Computed values

At the LDA level, trigonal PbCdTe2 [P3m1] shows a calculated E_g of 0.67 eV.
At the PW91 level, monoclinic Sn6SSe5 [C2/m] shows a calculated E_g of 0.00 eV.
At the HSE06 level, a two-dimensional crystal of NiO (in-plane uniaxial ε = +1.6%, ⊥ shortest lattice translation) shows a calculated E_g of 0.00 eV.
According to HSE06@PBE, hexagonal Hf3Sn3N8 [P-6] (at 10 gigapascals) has a calculated E_g of 2.03 eV.
According to HSE06, Al4SbAs3 [P-43m] (+3% uniaxial strain along [001]) has a calculated E_g of 1.33 eV.
At the HSE06 level, tetragonal TiWO5 [I4mm] shows a calculated E_g of 1.99 eV.
According to HSE06@PBE, SiZr2GeO8 [Pmm2] (at 1 GPa) has a calculated E_g of 3.13 eV.
At the GLLB-SC level, cubic CsSnBr3 [Pm-3m] (+1% biaxial strain in the (110) plane, other dimensions held) shows a calculated E_g of 1.28 eV.
According to HSE06+D3(BJ), BiSbSe3 [Cm] (remark: doubtful: the step to a band edge, which was taken from another method's bands, may not hold here) has a calculated E_g of 0.64 eV.
At the HSEsol level, tetragonal GeTe2 [P42/mnm] shows a calculated E_g of 0.00 eV. In the lab, GeTe2 (phase not stated) shows an optical gap of 0.81 eV (film, annealed at 160 °C, partly crystallised, Tauc plot).
At the r²SCAN+rVV10 level, monoclinic CrBr2 [C2/m] (at 3 gigapascals) (remark: not the ground state) shows a calculated E_g of 0.53 eV.
According to LDA, a sheet of ReMoS2Se2 (+1.5% biaxial strain in its plane) has a calculated E_g of 0.00 eV.
At the PBE level, CuBaH3 [Pm-3m] shows a calculated E_g of 0.00 eV.
According to vdW-DF-C09, cubic Ti3NiSi8 [Pm-3m] has a calculated E_g of 0.00 eV.
At the r²SCAN+D3(BJ) level, monoclinic Mg6ZnO7 [C2/m] (-0.5% (100) biaxial strain) shows a calculated E_g of 4.57 eV.
At the PBEsol level, cubic KCuF3 [Pm-3m] shows a calculated E_g of 0.00 eV.